r2SCAN run on Heusler Ru₂MnGa (Fm3̄m) finished: largest atom-resolved magnetic moment = 3.02 μ_B, magnetization = 0.00 T, absolute value of the spin polarization at E_F = 0.0 %, FM stabilisation energy against the most favourable competing order = -46.5 meV per magnetic atom
r2SCAN run on cubic PaNi₅ (F4̄3m) finished: largest atom-resolved magnetic moment = 0.29 μ_B, magnetization = 0.13 T, absolute value of the spin polarization at E_F = 71 %
r2SCAN run on tetragonal SrMnAsF (P4/nmm) finished: largest atom-resolved magnetic moment = 3.93 μ_B, magnetization = 0.00 T, FM stabilisation energy against the most favourable competing order = -479 meV per magnetic atom
r2SCAN run on cubic Sr₃PbN (Pm3̄m) finished: largest atom-resolved magnetic moment = 0.23 μ_B, magnetization = 0.04 T, absolute value of the spin polarization at E_F = 42 %, FM stabilisation energy against the most favourable competing order = 7 meV per magnetic atom